Sc3Pt2In (space group #123), (101) facet, 9.4 Å thick film | r²SCAN | density of states N(E) averaged over approximately E_F ± 0.2 eV: 0.628 states/eV per atom
Sr2Pt4CuAl3 (space group #115), Zn_Al (4-fold site), on 1 of 12 sublattice sites | HSE12 | density of states N(E) averaged over approximately E_F ± 0.4 eV: 0.342 states/eV per atom
RbMgBi (space group #129), (100) facet, 7.4 Å thick film | r²SCAN | ionisation energy: 3.5 eV
FeSeS (space group P213), (001) surface, 13.8 Å film | LDA (remark: doubtful: the result may owe much to the strain of another method's geometry) | calculated smallest direct gap: 0.452 eV
Mg2InVO6 (space group #146), v_V×, 40-atom supercell, referenced to the pure elements | HSE06 (remark: doubtful: it includes the strain energy of another functional's geometry) | defect formation energy: 15.7 eV
L12 FePd3 (space group #221), Mo_Fe, on 1 of 8 sublattice sites | MS-PBEl (remark: doubtful: it includes the strain energy of another functional's geometry) | ΔE_sub: 0.3 eV
Cu7Zn2Ga2 (space group #44), (010) facet, 16.2 Å thick film | LDA (remark: doubtful: it includes the strain energy of another functional's geometry) | surface energy σ: 1.9 J/m2
CaMgAu4In2 (space group #166) | PET-OMat-S (machine-learned potential) | B_0: 61 GPa
Zr4In2N (space group I41/amd), (001) surface, 13.8 Å film | PBEsol | surface energy σ: 1.3 J/m2
LuScS2Br2, Lu_Sc× in a sheet, 36-atom host supercell | BEEF-vdW (remark: doubtful) | ionisation energy: 7.1 eV
CsCl-type RuSi (space group #221), Sb_Ru, on 1 of 16 sublattice sites | WC | density of states N(E) averaged over approximately E_F ± 0.4 eV: 0.311 states/eV per atom
BeZnCd4Te6 (space group Cm) | PET-MAD-S 1.6 (machine-learned potential) | B_0: 42 GPa
Mg3Zr4 (space group P63/m), (0001) surface, 9.9 Å film | PBEsol | calculated band-gap energy: 0.0 eV
FePd3Ni4 (space group I4/mmm) | SOGGA | calculated band-gap energy: 0.0 eV
Sc2Ge (space group #129), (100) facet, 10.1 Å thick film | HSE06 | calculated band-gap energy: 0.0 eV
Pd2NiTe2 (space group #72) | r²SCAN | density of states N(E) averaged over approximately E_F ± 0.2 eV: 0.579 states/eV per atom
SrCoRh4P2 (space group #71) | PET-OMat-S (machine-learned potential) | Hill-averaged shear modulus G_H: 62.70 GPa | E_Hill: 164.8 GPa | highest zone-center phonon frequency of the computed cell: 410.2 cm-1 | E_mix (ref. SrRh5P2 and SrCo5P2, both Immm): -3.052 meV per atom | Poisson's ratio (Hill): 0.314 | speed of sound (longitudinal, polycrystalline): 5.257 km s⁻¹
ordered ScTe0.5Se0.5 (space group #187), (11-20) facet, 7.7 Å thick film | PBEsol | density of states N(E) averaged over approximately E_F ± 0.2 eV: 0.882 states/eV per atom
La3Pt2Zn4 (space group C2/m), neutral O interstitial, 27-atom cell | HSE06 | density of states N(E) averaged over approximately E_F ± 0.4 eV: 0.531 states/eV per atom
Hf3N4 (space group #12), Zr_Hf (site 2 of 2), on 1 of 12 sublattice sites | PBEsol | ΔE_sub: 0.2 eV
Ba2As (space group #225), (110) facet, 16.4 Å thick film | WC (remark: doubtful: it includes the strain energy of another functional's geometry) | surface energy σ: 0.5 J/m2
CePd2Al7In (space group #8) | PBEsol | ρ: 5.511 g/cm3 | mean nearest-neighbour distance: 2.579 Å | lattice constant a: 11.63 Å | lattice parameter b: 4.427 Å | c lattice constant: 9.153 Å | conventional-cell β: 122.9 deg
ordered Mg0.5Cd2.5Ga (space group #38) | LDA (remark: doubtful: it includes the strain energy of another functional's geometry) | E_form: 0.0 eV atom⁻¹
ZrTiSiGe (space group Pm) | r²SCAN | V/N: 17 Å^3/atom